Calculated properties

Within r2SCAN+rVV10, (C6H10O4N2)Cl2 (P-1, no. 2) is found to have an energy spacing of the two uppermost valence bands of 0.72 eV. Within r2SCAN+rVV10, NaLiSn2Br6 (R3) is found to have an energy spacing of the two uppermost valence bands of 0.60 eV. C2H12GaN2O11P3 (Cc, no. 9) was studied in r2SCAN+rVV10, where its energy spacing of the two uppermost valence bands equals 0.00 eV. Ba5P4 (Pnma) was studied in r2SCAN+rVV10, where its energy spacing of the two uppermost valence bands equals 0.00 eV. C30H30O6S2 (C2, no. 5) was studied in r2SCAN+rVV10, where its energy spacing of the two uppermost valence bands equals 0.01 eV. K3GaTe3 (P21/c, no. 14) was studied in r2SCAN+rVV10, where its energy spacing of the two uppermost valence bands equals 0.00 eV. K3H2Br (P-3m1, no. 164) was studied in r2SCAN+rVV10, where its energy spacing of the two uppermost valence bands equals 0.00 eV. C16H16FN3O4 (P-1, no. 2) was studied in r2SCAN+rVV10, where its energy spacing of the two uppermost valence bands equals 0.00 eV. CsRb2TlCl6 (R-3) was studied in r2SCAN+rVV10, where its energy spacing of the two uppermost valence bands equals 0.00 eV. Within DFT-r2SCAN, Na3Cd3ReO8 (R-3m) is found to have an energy spacing of the two uppermost valence bands of 0.10 eV. Within DFT-r2SCAN, SrV2O6 (C2/m, no. 12) is found to have an energy spacing of the two uppermost valence bands of 0.00 eV. Within r2SCAN+rVV10, AgBiSnTe3 (P21/m, no. 11) is found to have an energy spacing of the two uppermost valence bands of 0.07 eV. Within r2SCAN+rVV10, La2NIBr2 (C2/m, no. 12) is found to have an energy spacing of the two uppermost valence bands of 0.18 eV. Within r2SCAN+rVV10, C15H10N2OS (P-1, no. 2) is found to have an energy spacing of the two uppermost valence bands of 0.09 eV. Within r2SCAN+rVV10, K3In2As3 (Cmce, no. 64) is found to have an energy spacing of the two uppermost valence bands of 0.00 eV. Within r2SCAN+rVV10, BaLaCuS3 (Pnma, no. 62) is found to have an energy spacing of the two uppermost valence bands of 0.00 eV.